{"compound": "Mg6ZnGa", "space_group": "I4/mmm", "method": "rVV10", "remark": "doubtful", "density of electronic states g(E) within roughly 0.4 eV on either side of the Fermi level [states/eV per atom]": 0.374}
{"compound": "orthorhombic MnB (manganese monoboride)", "space_group": "Cmcm", "method": "HSE", "density of electronic states g(E) within roughly 0.4 eV on either side of the Fermi level [states/eV per atom]": 0.264, "spin polarization near the Fermi level [%]": -23.49, "largest single-site spin moment (m_max) [μB]": 3.197}
{"compound": "rhombohedral CrMn3S6", "space_group": "R-3", "system": "Ti atom occupying a Mn lattice site (site 2 of 2), substitution level 1/9", "method": "r²SCAN", "density of electronic states g(E) within roughly 0.4 eV on either side of the Fermi level [states/eV per atom]": 0.364, "spin polarization near the Fermi level [%]": 90.70, "total spin magnetic moment of the cell [μB]": 24, "largest single-site spin moment (m_max) [μB]": 4.171}
{"compound": "hexagonal WRh3", "space_group": "P6_3/mmc", "system": "Pd atom occupying a Rh lattice site, substitution level 1/18", "method": "LDA", "remark": "doubtful: the average over energy may be far from the value at the Fermi level itself, and can even change the other way", "density of electronic states g(E) within roughly 0.4 eV on either side of the Fermi level [states/eV per atom]": 0.727}